Computed values

Crystal	Symmetry	System	Method	Result
(001)-oriented monoclinic nickel diphosphide surface	C2/c	9.7 Å film	r2SCAN	mean NN distance 2.178 angstrom; height difference between the highest and lowest nuclei in the film 8.526 angstrom; smallest interatomic separation 2.138 angstrom
(001)-oriented O₄RhRu surface	P2₁/c	10.3 Å film	PBE	mean NN distance 1.924 angstrom; height difference between the highest and lowest nuclei in the film 9.165 angstrom; smallest interatomic separation 1.837 angstrom
(001)-oriented AsCoLi surface	P4/nmm	18.2 Å film	PBEsol	mean NN distance 2.433 angstrom; smallest interatomic separation 2.316 angstrom
(11-20)-oriented AsBeK₄P surface	R3m	14.2 Å film	PBE	mean NN distance 2.720 angstrom; height difference between the highest and lowest nuclei in the film 11.57 angstrom; smallest interatomic separation 1.992 angstrom
paracostibite (cobalt antimony sulfide)	-	(001) facet, 11.5 Å film	PBEsol	mean NN distance 2.246 angstrom; height difference between the highest and lowest nuclei in the film 9.729 angstrom; smallest interatomic separation 2.047 angstrom
GaAl4Sb5	Imm2	(100) surface, 4.4 Å film	PBEsol	mean NN distance 2.618 angstrom; height difference between the highest and lowest nuclei in the film 2.763 angstrom; smallest interatomic separation 2.600 angstrom
(0001)-oriented trigonal tellurium surface	-	9.9 Å film	PBEsol	mean NN distance 2.805 angstrom; height difference between the highest and lowest nuclei in the film 7.294 angstrom
(100)-oriented AsCs₂PZr surface	Immm	10.4 Å film	PBE	mean NN distance 2.923 angstrom; height difference between the highest and lowest nuclei in the film 9.127 angstrom; smallest interatomic separation 2.402 angstrom
silver (Ag)	R-3m	(11-20) facet, 5.7 Å film	r2SCAN	mean NN distance 2.789 angstrom; height difference between the highest and lowest nuclei in the film 4.119 angstrom; smallest interatomic separation 2.783 angstrom
(010)-oriented CN₂Ta₃ surface	Amm2	4.6 Å film	PBEsol	mean NN distance 2.015 angstrom; height difference between the highest and lowest nuclei in the film 3.500 angstrom; smallest interatomic separation 1.990 angstrom
(11-20)-oriented CGeSi₂ surface	R3m	5.2 Å film	PBE	mean NN distance 2.008 angstrom; height difference between the highest and lowest nuclei in the film 4.777 angstrom; smallest interatomic separation 1.811 angstrom
(010)-oriented O₅TaV surface	P2₁/m	9.3 Å film	PBEsol	mean NN distance 1.791 angstrom; height difference between the highest and lowest nuclei in the film 8.541 angstrom; smallest interatomic separation 1.593 angstrom
(010)-oriented GeTa₂Te surface	Imm2	7.2 Å film	PBEsol	mean NN distance 2.624 angstrom; height difference between the highest and lowest nuclei in the film 5.776 angstrom; smallest interatomic separation 2.487 angstrom
Cl₆PbTi	R3	2D sheet, 2 layers	rev-vdW-DF2	mean NN distance 2.420 angstrom; thickness d from the bottommost to the topmost atom 8.298 angstrom; average interlayer spacing 5.462 angstrom
Nb	Im-3m	(110) surface, 7.0 Å film	PBE	mean NN distance 2.808 angstrom; height difference between the highest and lowest nuclei in the film 4.542 angstrom; smallest interatomic separation 2.808 angstrom
InSbTe₃	R3m	2D sheet, 2 layers	PBE+D3(BJ)	mean NN distance 2.972 angstrom; thickness d from the bottommost to the topmost atom 16.91 angstrom; average interlayer spacing 9.803 angstrom